formula, space group, method, result
orthorhombic potassium cerium cobalt selenide (KCeCoSe3), "Cmcm, no. 63", r2SCAN+rVV10, number of electrons in occupied 3p states per K atom 6.0; centre of gravity of the occupied K 3p states with respect to the Fermi energy -14.14 eV; number of electrons in occupied 5d states per Ce atom 2.0; number of electrons in occupied 4f states per Ce atom 1.2; centre of gravity of the occupied Ce 4f states with respect to the Fermi energy -0.55 eV; number of electrons in occupied 3d states per Co atom 7.5
monoclinic titanium sulfide (Ti2S3), "C2/m, no. 12", r2SCAN, C44 62.6 GPa; C55 64.0 GPa; C66 67.8 GPa; C15 -16.3 GPa; C25 14.4 GPa; C35 -2.1 GPa
orthorhombic yttrium manganese silicide (Y2MnSi), "Amm2, no. 38", r2SCAN, net magnetization 0.40 T; degree of spin polarisation at the Fermi energy -38 %
TlCuHfSeS2, Cmcm, r2SCAN, Vzz(Tl) -7.88 ×10²¹ V/m²; quadrupole asymmetry parameter for thallium 0.55; Vzz(Cu) 1.16 ×10²¹ V/m²; quadrupole asymmetry parameter for copper 0.10; absolute value of eQV_zz/h at the copper nucleus 6.15 MHz; highest Cu NQR frequency 3.08 MHz